Computed values

Within r2SCAN, ordered Mg0.75Zn0.25O (space group P4/nmm) (ε_biax = -0.75% in the (001) plane) is found to have a lattice strain Δd/d_0 of the (001) planes of 0.572 %. Within r2SCAN, MgCdPt2In2 (space group P-4m2) (ε_biax = +2% in the (001) plane) is found to have a lattice strain Δd/d_0 of the (001) planes of -2.130 %.